Calculations on tetragonal Rh2AuAl3 (P4/mmm) with r2SCAN yield a permittivity at 633 nm (ε1) of -8.0 and a permittivity at 633 nm (ε2) of 9.3.
With r2SCAN, we obtain for cubic ZrPdAuZn (F-43m) a permittivity at 633 nm (ε1) of 0.12 and a permittivity at 633 nm (ε2) of 8.7.
Calculations on orthorhombic Mg2Au4Al3 (Cmce) with r2SCAN yield a permittivity at 633 nm (ε1) of -12 and a permittivity at 633 nm (ε2) of 14.
With r2SCAN, we obtain for Hf3TiRh4 (P4/mmm) a permittivity at 633 nm (ε1) of -1.4 and a permittivity at 633 nm (ε2) of 10.
Calculations on tetragonal BaAgInGe2 (I-4m2) with r2SCAN yield a permittivity at 633 nm (ε1) of 5.0 and a permittivity at 633 nm (ε2) of 17.
Calculations on monoclinic Sc4Ni2InSi4 (C2/m) with r2SCAN yield a permittivity at 633 nm (ε1) of 2.5 and a permittivity at 633 nm (ε2) of 21.
Calculations on monoclinic La2SiBC (P21/m) with r2SCAN yield a permittivity at 633 nm (ε1) of 3.6 and a permittivity at 633 nm (ε2) of 11.
Calculations on trigonal BaCaPt2As2 (P-3m1) with r2SCAN yield a permittivity at 633 nm (ε1) of -4.9 and a permittivity at 633 nm (ε2) of 6.3.
Calculations on orthorhombic SrNiZrS3 (Cmcm) with r2SCAN yield a permittivity at 633 nm (ε1) of 7.8 and a permittivity at 633 nm (ε2) of 11.
Calculations on tetragonal PrAgSb2 (P4/nmm) with r2SCAN+rVV10 yield a permittivity at 633 nm (ε1) of 5.7 and a permittivity at 633 nm (ε2) of 15.
With r2SCAN, we obtain for NbNiZn (Pmma) a permittivity at 633 nm (ε1) of 2.9 and a permittivity at 633 nm (ε2) of 31.
With r2SCAN, we obtain for PdVS2 (R3m) a permittivity at 633 nm (ε1) of 9.0 and a permittivity at 633 nm (ε2) of 14.